Calculated properties

TmAuIn (P-62m) by r²SCAN (remark: 4f levels left out) -> calculated band gap 0.00 eV
BaPb2F6 (C2/m) by r²SCAN -> calculated band gap 4.31 eV
NiRh2 (Immm) by HSE -> calculated band gap 0.00 eV
NaMgScF6 (P-31c) by r²SCAN -> calculated band gap 7.66 eV
Tl2ErYS4 (P2/m) by r2SCAN+rVV10 (remark: 4f levels left out) -> calculated band gap 1.62 eV
Ba2SI2 (R-3m) by HSE -> calculated band gap 3.61 eV
zinc-blende cadmium(II) selenide (F-43m) by GW (G0W0@r2SCAN) -> calculated band gap 1.73 eV [experimental value: band gap = 1.7 eV (sphalerite, 300 K, direct)]
C5H13ClN2O (P21) by r2SCAN+rVV10 -> calculated band gap 5.55 eV
BaLa3Mn4O10 (Cc) by HSE -> calculated band gap 1.58 eV
YScRuAg (P4mm) by r²SCAN -> calculated band gap 0.00 eV
C6H11Cl3O2 (P21) by GW (G0W0@r2SCAN) -> calculated band gap 9.20 eV
Rb3YU2Te6 (C2/m) by HSE -> calculated band gap 1.29 eV